DFT results

Co(0001) (clean surface), surface Co atom (bonded to H and 9 Co, and to P of the adsorbate; 0.1 Å above the adsorbate-free surface's top heavy atom; one of 2 alike) beside reacted PH3 (split into PH2 (on Co) and H (on Co)), adsorbed at a surface density of 1.19 × 10¹⁴ per cm² / r²SCAN ΔSCF on r²SCAN+rVV10 geometries (remark: its lab check passed, but had no case like this; other products may be lower; about the mean of a spin-split line) / ΔBE(Co 2p3/2) vs. the substrate peak: -0.03 eV / Co 2p3/2 core-level shift excluding final-state screening, relative to the same line of the substrate: -0.15 eV / screening component of the substrate-referenced cobalt 2p3/2 binding-energy shift: 0.12 eV
GaAs (F-43m, cubic), silicon on the arsenic sublattice at the Ga-core 90° Shockley partial dislocation, Burgers vector 1/6⟨112⟩, line along ⟨110⟩, glide plane (111), core structure: glide set, with the double-period reconstruction, one defect per 16.0 Å of line / HSE06 on r²SCAN geometries (remark: the same calculation in r2SCAN missed its lab check in Si; includes the potential of a charged line, which depends on the cell) / defect–dislocation binding energy at midgap E_F, q = +1 at the core and q = -1 in the bulk, positive for attraction: 0.13 eV / binding energy to the dislocation in charge state -1 (positive = attractive): 0.02 eV
H interstitial in low-density amorphous InGaZnO4 (4.75 g/cm³), number of atoms: 168, sample index: 7 / DD-PBE0 + transition-state theory with r²SCAN prefactors (remark: a learned potential made the glass; the activation energy is too high, to judge by measurements) / log10 D (cm²/s) at 100 °C, E_F at the CBM, with trapping in charge state -1: -37.4 / log10 D (cm²/s) at 200 °C, E_F at the CBM, with trapping in charge state -1: -29.6 / log10 D (cm²/s) at 300 °C, E_F at the CBM, with trapping in charge state -1: -24.6 / log10 D (cm²/s) at 400 °C, E_F at the CBM, with trapping in charge state -1: -21.1
atomic P adsorbed on Si-terminated C54-TiSi2(111) / rev-vdW-DF2 / shortest interfacial P–Si bond, adsorbate P to surface Si: 2.26 Å / shortest interfacial P–Ti bond, adsorbate P to surface Ti: 2.60 Å
2H-WS2 (P63/mmc), Re on W's site / hybrid DFT (HSE06) / photoluminescence linewidth at 300 K for recombination of a valence-band hole with the defect in charge state 0: 0.28 eV
interstitial H in amorphous In-Zn oxide (In:Zn = 1:5), charge -1, as a hydroxyl whose O is bonded to Zn at 2.06 Å, Zn at 2.14 Å, Zn at 2.15 Å, with the next O 1.94 Å from H / DFT (r2SCAN) (remark: a learned potential made the glass; this method's wavenumbers just missed their lab check) / harmonic O-H stretching frequency: 3491 cm-1 / O–H bond length: 0.976 Å / H Bader charge: 0.58 e
H at the Σ = 9 (114)[1-10] symmetric tilt grain boundary in bcc Mo, at interstitial sites, 4.75 atoms nm⁻² of solute / LAK + Landauer transport (remark: the same calculation in r2SCAN missed its lab check on pure metals' clean boundaries) / ΔRA relative to the clean boundary: -0.127 fΩ m² / specific resistance: 0.829 fΩ m² / R̄: 49.5 % / area-normalised Landauer conductance, G/A: 0.5976 ×10¹⁵ S/m²
Ge(100)-(2×1) with H-Ge-Ge-H surface dimers (one H per dimer atom), reaction Ge-H* + BuSH → Ge-SBu* + H2 (BuSH = butanethiol), 1.28 nm² supercell, gas pressure 10 Pa / transition-state theory on optB88-vdW//r²SCAN+rVV10 (remark: not checked against measurements) / base-10 logarithm of the product desorption rate constant in s⁻¹ at 250 °C: 12.7
aqueous [Co(C3H4N2)(OH)(H2O)4]²⁺, octahedral, singlet, ligand bound by 1 ring N, protonated at ring N; ligand, in any protonation state: pyrazole / B3LYP-D4/C-PCM with 12 explicit outer waters / mean length of the bonds between Co and the ligand's endocyclic N: 1.919 Å / mean cobalt–oxygen distance for coordinated OH⁻: 1.876 Å / mean Co–O(H2O) bond length: 1.936 Å / number of hydrogen bonds accepted from the solute by outer-shell water molecules: 8 / number of hydrogen bonds donated to the solute by outer-shell water molecules: 1
pristine NiSi(010) in the Pnma setting with b as the smallest lattice parameter, O atom (in OH; bonded to H, and to Si of the surface) of reacted CF3COOH (split into OH (on Si) and C2F3O (on Ni and Si)), adsorbed at a surface density of 0.89 × 10¹⁴ per cm² / r²SCAN ΔSCF on r²SCAN+rVV10 geometries (remark: not checked against measurements; the thin slab distorts; the surface is metastable, as it has a lower form; other products may be lower) / ΔBE(O 1s) vs. O bonded to H and C in CF3COOH(g), bare-surface work function added: -5.38 eV / initial-state part of the O 1s shift (relative to O bonded to H and C in gaseous CF3COOH, after adding the adsorbate-free surface's work function): -2.19 eV / final-state (screening) part of the O 1s shift (relative to O bonded to H and C in gaseous CF3COOH, after adding the adsorbate-free surface's work function): -3.19 eV
OH adsorbed on Co/Si-terminated CoSi(100) precovered with 15.4 Si per nm², 1.17 nm² cell / RPBE//rev-vdW-DF2 (remark: the same calculation in rev-vdW-DF2 missed its lab check on clean surfaces; the surface itself rearranges) / energy of formation from H2O(g) and H2(g): -0.99 eV / E_ads − E_ads(clean surface), positive if weaker: -0.45 eV
dissociative ionization of gaseous ZrCl3(NC4H8) to ZrCl3⁺ + NC4H8 + 2e⁻ by electron impact, ligand: pyrrolidino / r²SCAN-D4//ωB97X-D3(BJ) (remark: not checked against measurements) / thermochemical onset at 0 K: 11.41 eV
bare Cu(111) slab, inhibitor layer of pentanenitrile (bound by BuCN → C5H8N* + ½ H2), A = 1.48 nm² per cell / optB88-vdW//r²SCAN+rVV10 (remark: r2SCAN+rVV10 missed its lab check on layers' densities and losses; this layer may not form) / ΔE_rxn per added molecule, 4 → 4.7 nm⁻²: 0.15 eV / ΔE_rxn per added molecule, 4.7 → 5.4 nm⁻²: 0.08 eV
Si30B8O72 model of borosilicate glass with four B for every 15 Si, reaction B-O + HF → B-F + H-O of one molecule with one B-O bond, avg. over 3 typical bond sites / PBE0-D3(BJ) on r²SCAN+rVV10 geometries (remark: the same calculation in r2SCAN+rVV10 missed its lab check on reaction energies; the glass is a bond-switching model; at some sites the attacked bond doesn't fully break) / energy of reaction from the separated gas molecule and glass, negative when energetically favored: -0.18 eV
wurtzite BeO (P63mc, hexagonal), interstitial fluorine atom, 1E20 defects/cc, defect charge -1, free-carrier scattering off / r²SCAN + T-matrix and Boltzmann transport (remark: this method missed its lab check on dopants that give free carriers; the defect's scattering is probably a little low) / in-plane (⊥ c) lattice thermal conductivity at 300 K: 141 W/(m·K) / lattice contribution to the thermal conductivity in the c direction at 300 K: 139 W/(m·K)
the aqueous cleavage of the Si-O bond of Si(OH)-O at a corner of the prism Si6O9, on the edge between its two triangles, whose other corners bear H (a cluster model of SiO2) by water, 3 further explicit waters, in pure water, associative path / LC-ωPBE-D3(BJ)/SMD//B3LYP-D4 (remark: this method missed its lab check; the change with temperature is unreliable) / log10 of the pseudo-first-order Eyring rate constant per bond in s⁻¹ at 80 °C in pure water: -2.7 / log10 of the pseudo-first-order Eyring rate constant per bond in s⁻¹ at 160 °C in pure water: -1.5
Si, carbon–vacancy pair, charge +1, spin 1/2, about C3v symmetry, nucleus: Si with 4 Si at 2.35 to 2.36 Å, 4.06 Å from the atom with the most spin, mean of 3 alike / hybrid DFT (HSE06) (remark: sensitive to the k-mesh) / integrated spin magnetization in the atom's Voronoi volume: 0.000 electrons / integrated d spin density inside the atomic PAW sphere: 0.001 electrons
the reaction NH3* + I* → NH2* + HI* on Ru/Si-terminated CsCl-type RuSi(110) / rev-vdW-DF2 (remark: this method missed its lab check) / E_a relative to separately adsorbed reactants: 1.89 eV
amorphous SiO2 surface with an OH density of 4.1 nm⁻², reaction O-[C5H13O2Si]* + Hf(NEtMe)4 → O-Hf(NEtMe)3* + [C5H13O2Si]NEtMe (Hf(NEtMe)4 = tetrakis(ethylmethylamido)hafnium) at a full inhibitor layer of trimethoxy(propyl)silane (bound by Si(nPr)(OMe)3 + H* → SiC5H13O2* + CH4O; 2.8 per nm²), less one molecule per cell,, A = 1.45 nm² per cell / HSE06-D3(BJ)//r²SCAN+rVV10 (remark: not checked against measurements; crowded by its periodic images; one patch of a glass that a learned potential made; the slab has a lower form) / activation barrier from the adsorbed state: 2.57 eV
bare (0001) surface of α-Al2O3, etch step *AlF + HF(g) → *AlF-F + H (on 1 O) (HF splitting its H-F bond; once the site has reacted with 1 HF), surface area of 1.37 nm² per cell / rev-vdW-DF2//r²SCAN+rVV10 (remark: not checked against measurements) / pre-reaction adsorption energy, negative for a bound state: -0.67 eV / reaction energy ΔE_r from the isolated reactants to the product: -0.28 eV / E(lowest product found) − E(separated reactants) for the same dissociation (product bonding may differ from the equation): -0.69 eV
amorphous InGaZnO_x (In/Ga/Zn molar ratio 2/2/1), In atom (bonded to 5 O at 2.07 to 2.18 Å), pristine, quenched model 6 / HSE06 on r²SCAN geometries (remark: such values missed their lab check, which had only other elements; a learned potential made the glass) / ¹¹⁵In NQCC (C_Q): 264 MHz
HF on AlN(0001) where there are three F to every four outermost Al atoms, undissociated, 1.00 molecules/nm² / ωB97M-V//r²SCAN+rVV10 (remark: not checked against measurements; partly dissociated, with a bond stretched by over 18%; the slab has an unscreened polarization field; a bond of the surface opens) / E_ad (negative values indicate attraction to the surface): -1.48 eV
the gas-phase dissociative ionization e⁻ + Al(CH2Ph)Cl2 → AlCl2 + CH2Ph⁺ + 2 e⁻ / r²SCAN-D4//ωB97X-D3(BJ) (remark: not checked against measurements) / thermochemical onset at 0 K: 10.06 eV
a 2-atom Ti cluster on monolayer WSe2, unreacted with the surface / r²SCAN+rVV10 (remark: this method missed its lab check) / energy of the heaped or upright form less the flat-lying form: 0.76 eV